Calculated properties

Compound & Symmetry & Case & Method & Remark & Result \\
\hline
Ta3Nb3W2C4 & P3m1 & neutral C vacancy (next to 6 Ta), 48-atom cell, from the pure elements & HSE06 & doubtful: it includes the strain energy of another functional's geometry & formation energy 3.33 eV \\
Li$_{2}$TeCl$_{6}$ & P$\bar{3}$1m & two-dimensional (2D) nanosheet, 1-layer & r2SCAN+D3(BJ) & - & mean electron effective mass 1.13 m_e \\
SrPtAgGa2 & P4/nmm & (100) surface, 8.8 Å film & PET-OMat-S (machine-learned potential) & - & surface energy 0.72 J/m2 \\
ordered AlP$_{0.625}$As$_{0.375}$ & Cm & - & r²SCAN & - & lattice constant a 13.57 Å; lattice constant b 15.67 Å; lattice constant c 12.88 Å \\
MgScSe$_{2}$ & P$\bar{3}$m1 & neutral point defect V$_\text{Se}$ (next to 6 Mg), supercell size: 36 atoms & r²SCAN & - & mean outward shift of the defect site's first shell of neighbours -0.126 Å; largest shift of a host atom 0.153 Å \\
GaAlBP$_{3}$ & Cm & neutral point defect V$_\text{Ga}$ (site 2 of 2), supercell size: 36 atoms & r²SCAN & - & mean outward shift of the defect site's first shell of neighbours -0.106 Å; largest shift of a host atom 0.241 Å \\
CaNiO$_{3}$(100) & I4/mcm & film thickness 5.0 Å & PBEsol & - & net magnetic moment 0.00 μB/atom \\
CaZrIr$_{2}$(110) & P4/mmm & film thickness 11.4 Å & v2-sregTM & - & work function 3.78 eV \\
Bi$_{3}$InS$_{6}$ & Cmc2$_{1}$ & point defect P$_\text{S}$ (site 1 of 4), sublattice concentration 1/24 & SevenNet-l3i5 (machine-learned potential) & - & substitution energy 1.11 eV \\
La2Zr2O7 & Fd-3m & C substituting for O (next to 4 La), 1 in 28 & PBEsol+SOC & - & net spin moment of the cell 1.969 μB; largest spin moment on one atom 0.694 μB; largest orbital moment on one atom, in size 0.127 μB \\
Y$_{2}$Pt$_{6}$P & C2/m & neutral point defect P$_\text{i}$, pure-element reservoirs, 36-atom supercell & HSE06 & doubtful: it includes the strain energy of another functional's geometry & formation energy 1.33 eV \\
Tl2WCl4Br2 & C2/m & (001) surface, 11.4 Å film & MS0 & - & work function 4.51 eV \\